Calculated properties

r2SCAN meta-GGA gives TaNbMo [No. 42] a density of states at the Fermi level of 0.86 per eV per atom.

r2SCAN+rVV10 gives Ca2InBiSb [No. 11] a density of states at the Fermi level of 0.18 per eV per atom.

r2SCAN meta-GGA gives Y5Co2Au2 [No. 2] a density of states at the Fermi level of 0.80 per eV per atom.

r2SCAN meta-GGA predicts that Sr4Au2O [No. 139] has a density of states at the Fermi level of 0.37 per eV per atom.

r2SCAN meta-GGA gives Nb4Ge2C [No. 55] a density of states at the Fermi level of 0.44 per eV per atom.

r2SCAN meta-GGA predicts that anti-ThCr2Si2-type Ho2BiO2 has a density of states at the Fermi level of 0.11 per eV per atom.

r2SCAN meta-GGA gives ScHfFe2Al4 [Pm] a density of states at the Fermi level of 0.51 per eV per atom.

r2SCAN meta-GGA gives Ba7Ga(BO3)6 [No. 148] a density of states at the Fermi level of 0.39 per eV per atom.

r2SCAN meta-GGA predicts that LiCa2RuO6 [P21/c] has a density of states at the Fermi level of 0.39 per eV per atom.

r2SCAN meta-GGA gives NbRuRhGe [No. 119] a density of states at the Fermi level of 0.28 per eV per atom.

r2SCAN meta-GGA gives Sc6AlAs2Se3 [C2/m] a density of states at the Fermi level of 0.30 per eV per atom.

r2SCAN+rVV10 gives La3TiBi5 [No. 193] a density of states at the Fermi level of 0.33 per eV per atom.

r2SCAN meta-GGA gives Pd9PtZn2 [No. 123] a density of states at the Fermi level of 1.22 per eV per atom.

r2SCAN+rVV10 gives NiSnSe4 [No. 12] a density of states at the Fermi level of 0.10 per eV per atom.

r2SCAN meta-GGA gives Ba2Pd4AgSb3 [No. 115] a density of states at the Fermi level of 0.47 per eV per atom.

r2SCAN meta-GGA gives TmCuSn [No. 194] a density of states at the Fermi level of 0.29 per eV per atom.

r2SCAN meta-GGA gives Rh3Zn5 [No. 65] a density of states at the Fermi level of 0.25 per eV per atom.

r2SCAN meta-GGA predicts that YNi4P2 [No. 166] has a density of states at the Fermi level of 0.60 per eV per atom.

r2SCAN meta-GGA gives CrPd9Zn2 [No. 123] a density of states at the Fermi level of 1.04 per eV per atom.

r2SCAN+rVV10 predicts that Sr2PdAu3Bi4 [P-4m2] has a density of states at the Fermi level of 0.30 per eV per atom.

r2SCAN+rVV10 gives GeSb3Se6 [No. 146] a density of states at the Fermi level of 0.30 per eV per atom.

r2SCAN meta-GGA predicts that CuAg6Zn5 [No. 71] has a density of states at the Fermi level of 0.26 per eV per atom.

r2SCAN meta-GGA predicts that MnPtGa [P-62m] has a density of states at the Fermi level of 0.38 per eV per atom.

r2SCAN meta-GGA gives Y2MgRh4Ga3 [P-4m2] a density of states at the Fermi level of 0.45 per eV per atom.

r2SCAN meta-GGA predicts that TaW2Mo3 [No. 123] has a density of states at the Fermi level of 0.44 per eV per atom.

r2SCAN+rVV10 predicts that AuIr2Te4 [No. 227] has a density of states at the Fermi level of 0.48 per eV per atom.

r2SCAN meta-GGA gives Y4Co4In [No. 12] a density of states at the Fermi level of 0.56 per eV per atom.

r2SCAN meta-GGA predicts that Zr3PdAu2Al3 [No. 189] has a density of states at the Fermi level of 0.31 per eV per atom.

r2SCAN meta-GGA predicts that Mg3Cu8Ge [No. 160] has a density of states at the Fermi level of 0.36 per eV per atom.

r2SCAN meta-GGA predicts that YHfCu4 [No. 123] has a density of states at the Fermi level of 0.37 per eV per atom.

r2SCAN meta-GGA gives Ni5Pt2Ga2 [No. 12] a density of states at the Fermi level of 0.85 per eV per atom.

r2SCAN meta-GGA predicts that L21 Ni2CuSn has a density of states at the Fermi level of 0.51 per eV per atom.